Al2NP (P3m1), Hg substituting for Al (3-fold site), under -0.5% of biaxial strain in the (0001) plane (on the ordered crystal's own axes), 1 in 18; PBEsol; substitution energy: 1.88 eV